Calculated properties

Within PBEsol (partly with r²SCAN force constants) + 3- and 4-phonon and isotope scattering, indium(III) phosphide (remark: not checked against measurements) is found to have a mean phonon scattering rate at 300 K (0.5 THz) of 1.5 ns⁻¹, a mean phonon scattering rate at 300 K (1 THz) of 4.6 ns⁻¹, a mean phonon scattering rate at 300 K (1.5 THz) of 9.6 ns⁻¹, a mean phonon scattering rate at 300 K (2 THz) of 27 ns⁻¹ and a mean phonon scattering rate at 300 K (3 THz) of 44 ns⁻¹.
zinc(II) selenide was studied in r²SCAN + 3- and 4-phonon and isotope scattering (remark: not checked against measurements), where its mean phonon scattering rate at 300 K (0.5 THz) equals 4.8 ns⁻¹, its mean phonon scattering rate at 300 K (1 THz) equals 9.1 ns⁻¹, its mean phonon scattering rate at 300 K (1.5 THz) equals 33 ns⁻¹, its mean phonon scattering rate at 300 K (2 THz) equals 72 ns⁻¹ and its mean phonon scattering rate at 300 K (3 THz) equals 89 ns⁻¹.
Within HSE06 (partly with r²SCAN force constants) + 3- and 4-phonon and isotope scattering, diamond-cubic Ge (space group Fd-3m) (remark: not checked against measurements) is found to have a mean phonon scattering rate at 300 K (0.5 THz) of 0.58 ns⁻¹, a mean phonon scattering rate at 300 K (1 THz) of 2.8 ns⁻¹, a mean phonon scattering rate at 300 K (1.5 THz) of 8.1 ns⁻¹, a mean phonon scattering rate at 300 K (2 THz) of 18 ns⁻¹, a mean phonon scattering rate at 300 K (3 THz) of 58 ns⁻¹ and a mean phonon scattering rate at 300 K (4 THz) of 52 ns⁻¹.
Within PBEsol (partly with r²SCAN force constants) + 3- and 4-phonon and isotope scattering, zinc telluride (remark: not checked against measurements) is found to have a mean phonon scattering rate at 300 K (0.5 THz) of 3.6 ns⁻¹, a mean phonon scattering rate at 300 K (1 THz) of 6.0 ns⁻¹, a mean phonon scattering rate at 300 K (1.5 THz) of 62 ns⁻¹ and a mean phonon scattering rate at 300 K (2 THz) of 82 ns⁻¹.
Within r²SCAN + 3- and 4-phonon and isotope scattering, IGZO (space group R3m) (ordered model) (remark: not checked against measurements; the real, disordered material conducts heat much less well) is found to have a mean phonon scattering rate at 300 K (0.5 THz) of 1.6 ns⁻¹, a mean phonon scattering rate at 300 K (1 THz) of 7.7 ns⁻¹, a mean phonon scattering rate at 300 K (1.5 THz) of 20 ns⁻¹, a mean phonon scattering rate at 300 K (2 THz) of 35 ns⁻¹, a mean phonon scattering rate at 300 K (3 THz) of 120 ns⁻¹ and a mean phonon scattering rate at 300 K (4 THz) of 170 ns⁻¹.